Simulation summary

With r2SCAN with independent particles and HSE06's gap, where absorption reaches 1 per μm, we obtain for Mg3Nb6O11 (P-3m1) (remark: by direct transitions alone, 0.49 eV above the indirect gap) a threshold energy hν for an absorption coefficient of 1 per micron of 1.71 eV. Calculations on Pb2OF2 (P4_2/nmc) with r2SCAN with independent particles and HSE06's gap, where absorption reaches 1 per μm (remark: by direct transitions alone, 0.25 eV above the indirect gap) yield a threshold energy hν for an absorption coefficient of 1 per micron of 4.09 eV. With r2SCAN with independent particles and HSE06's gap, where absorption reaches 1 per μm, we obtain for hexagonal YGaO3 (P6_3cm) (gap: HSE06, wavelength: 589, thickness: 500) (remark: by direct transitions alone, 0.24 eV above the indirect gap) a threshold energy hν for an absorption coefficient of 1 per micron of 4.98 eV. Calculations on Cs2ZrO3 (caesium zirconate) (Cmcm) (gap: HSE06, wavelength: 589, thickness: 500) with r2SCAN with independent particles and HSE06's gap, where absorption reaches 1 per μm yield a threshold energy hν for an absorption coefficient of 1 per micron of 5.55 eV. Calculations on CdInSbTe (R3m) with r2SCAN with independent particles and HSE06's gap, where absorption reaches 1 per μm yield a threshold energy hν for an absorption coefficient of 1 per micron of 1.09 eV. With r2SCAN with independent particles and HSE06's gap, where absorption reaches 1 per μm, we obtain for Li2SnSe3 (lithium tin selenide) (Cc) a threshold energy hν for an absorption coefficient of 1 per micron of 2.24 eV. Calculations on Sc2MoO6 (scandium molybdenum oxide) (P321) (gap: own, wavelength: 589, thickness: 500) with r2SCAN with independent particles and r2SCANh's gap, where absorption reaches 1 per μm (remark: by direct transitions alone, 0.13 eV above the indirect gap) yield a threshold energy hν for an absorption coefficient of 1 per micron of 3.65 eV. With r2SCAN with independent particles and HSE06's gap, where absorption reaches 1 per μm, we obtain for Ga2TeS (P3m1) (remark: by direct transitions alone, 1.09 eV above the indirect gap) a threshold energy hν for an absorption coefficient of 1 per micron of 2.42 eV. With r2SCAN with independent particles and HSE06's gap, where absorption reaches 1 per μm, we obtain for pyroxene CaZnGe2O6 (remark: by direct transitions alone, 0.49 eV above the indirect gap) a threshold energy hν for an absorption coefficient of 1 per micron of 5.04 eV. Calculations on Hg2GeSe4 (I-4) (gap: own, wavelength: 589, thickness: 500) with r2SCAN with independent particles and r2SCANh's gap, where absorption reaches 1 per μm yield a threshold energy hν for an absorption coefficient of 1 per micron of 1.37 eV. With r2SCAN+U with independent particles and HSE06's gap, where absorption reaches 1 per μm, we obtain for fingerite (Cu11V6O26) (gap: HSE06, wavelength: 589, thickness: 500) (remark: by direct transitions alone, 0.03 eV above the indirect gap) a threshold energy hν for an absorption coefficient of 1 per micron of 3.28 eV. With r2SCAN+U with independent particles and r2SCAN+U's gap, where absorption reaches 1 per μm, we obtain for beta-copper(II) pyroarsenate (remark: by direct transitions alone, 0.13 eV above the indirect gap) a threshold energy hν for an absorption coefficient of 1 per micron of 2.58 eV. Calculations on VO (vanadium monoxide) (Pmmn) with r2SCAN+U with independent particles and r2SCAN+U's gap, where absorption reaches 1 per μm (remark: by direct transitions alone, 0.58 eV above the indirect gap) yield a threshold energy hν for an absorption coefficient of 1 per micron of 2.86 eV. With r2SCAN with independent particles and HSE06's gap, where absorption reaches 1 per μm, we obtain for wurtzite-stannite Cu2ZnGeS4 (Pmn21) a threshold energy hν for an absorption coefficient of 1 per micron of 1.98 eV. With r2SCAN with independent particles and HSE06's gap, where absorption reaches 1 per μm, we obtain for Zn2GeSe4 (I-42m) a threshold energy hν for an absorption coefficient of 1 per micron of 2.62 eV. Calculations on SrCd2P2 (strontium cadmium phosphide) (P-3m1) with r2SCAN with independent particles and HSE06's gap, where absorption reaches 1 per μm yield a threshold energy hν for an absorption coefficient of 1 per micron of 1.56 eV. Calculations on ordered MgGe0.5Si0.5N2 (Pc) with r2SCAN+rVV10 with independent particles and HSE06's gap, where absorption reaches 1 per μm (remark: by direct transitions alone, 0.26 eV above the indirect gap) yield a threshold energy hν for an absorption coefficient of 1 per micron of 5.19 eV. With r2SCAN with independent particles and HSE06's gap, where absorption reaches 1 per μm, we obtain for ilmenite-type zinc metagermanate (remark: by direct transitions alone, 0.35 eV above the indirect gap) a threshold energy hν for an absorption coefficient of 1 per micron of 4.80 eV. Calculations on Y3GaS6 (yttrium gallium sulfide) (Cmc2_1) with r2SCAN with independent particles and HSE06's gap, where absorption reaches 1 per μm yield a threshold energy hν for an absorption coefficient of 1 per micron of 3.31 eV. Calculations on BiGeTe3 (P-31m) (gap: own, wavelength: 589, thickness: 500) with r2SCAN+rVV10 with independent particles and r2SCAN+rVV10's gap, where absorption reaches 1 per μm (remark: 0.46 eV above the gap) yield a threshold energy hν for an absorption coefficient of 1 per micron of 0.95 eV. Calculations on Magnéli phase V9O17 with r2SCAN+U with independent particles and r2SCAN+U's gap, where absorption reaches 1 per μm (remark: by direct transitions alone, 0.29 eV above the indirect gap) yield a threshold energy hν for an absorption coefficient of 1 per micron of 0.34 eV. Calculations on AgPS (Pnma) (gap: HSE06, wavelength: 589, thickness: 500) with r2SCAN with independent particles and HSE06's gap, where absorption reaches 1 per μm (remark: by direct transitions alone, 0.26 eV above the indirect gap) yield a threshold energy hν for an absorption coefficient of 1 per micron of 1.14 eV. Calculations on CuAl3As2Se2 (P-4m2) (gap: HSE06, wavelength: 1550, thickness: 500) with r2SCAN with independent particles and HSE06's gap, where absorption reaches 1 per μm yield a threshold energy hν for an absorption coefficient of 1 per micron of 2.24 eV. Calculations on MnIn2F6 (manganese indium fluoride) (P-1) with r2SCAN+rVV10 with independent particles and HSE06's gap, where absorption reaches 1 per μm (remark: by direct transitions alone, 0.27 eV above the indirect gap) yield a threshold energy hν for an absorption coefficient of 1 per micron of 3.83 eV. Calculations on TiV2O4 (titanium vanadium oxide) (Fd-3m) with r2SCAN+U with independent particles and r2SCAN+U's gap, where absorption reaches 1 per μm (remark: by direct transitions alone, 0.12 eV above the indirect gap) yield a threshold energy hν for an absorption coefficient of 1 per micron of 1.44 eV. With r2SCAN with independent particles and HSE06's gap, where absorption reaches 1 per μm, we obtain for CaSn2O3 (Pnma) (remark: 0.33 eV above the gap) a threshold energy hν for an absorption coefficient of 1 per micron of 2.75 eV. Calculations on spinel iron orthogermanate with r2SCAN+U with independent particles and r2SCAN+U's gap, where absorption reaches 1 per μm (remark: 1.14 eV above the gap) yield a threshold energy hν for an absorption coefficient of 1 per micron of 2.79 eV. Calculations on calcium metagermanate wollastonite (gap: HSE06, wavelength: 589, thickness: 500) with r2SCAN with independent particles and HSE06's gap, where absorption reaches 1 per μm (remark: by direct transitions alone, 0.23 eV above the indirect gap) yield a threshold energy hν for an absorption coefficient of 1 per micron of 5.72 eV. Calculations on CaMg2N2 (calcium magnesium nitride) (P-3m1) (gap: HSE06, wavelength: 405, thickness: 500) with r2SCAN with independent particles and HSE06's gap, where absorption reaches 1 per μm yield a threshold energy hν for an absorption coefficient of 1 per micron of 3.31 eV. Calculations on Ga2Se5 (gallium selenide) (I4/m) (gap: HSE06, wavelength: 800, thickness: 500) with r2SCAN+rVV10 with independent particles and HSE06's gap, where absorption reaches 1 per μm (remark: by direct transitions alone, 0.07 eV above the indirect gap) yield a threshold energy hν for an absorption coefficient of 1 per micron of 2.36 eV. With r2SCAN with independent particles and HSE06's gap, where absorption reaches 1 per μm, we obtain for KYW2O8 (KYW) (C2/m) a threshold energy hν for an absorption coefficient of 1 per micron of 5.28 eV. Calculations on BaGeS3 (P2_1/c) (gap: HSE06, wavelength: 589, thickness: 500) with r2SCAN with independent particles and HSE06's gap, where absorption reaches 1 per μm (remark: by direct transitions alone, 0.20 eV above the indirect gap) yield a threshold energy hν for an absorption coefficient of 1 per micron of 3.74 eV.